DFT results

compound  system  method  remark  binding energy offset of the aluminum 2p3/2 photoemission peak from the substrate's own peak [eV]
clean RuAl(110) surface  surface Al atom (bonded to 6 Ru and 4 Al, and to F and C of the adsorbate; level with the adsorbate-free surface's top heavy atom) beside reacted hexafluorobutadiene (split into 3 × F (on Al and Ru) and C4F3 (on Al and Ru)), coverage 1.00 × 10¹⁴ cm⁻²  PBEsol ΔSCF on r²SCAN+rVV10 geometries  its lab check passed, but had no case like this; other products may be lower  1.11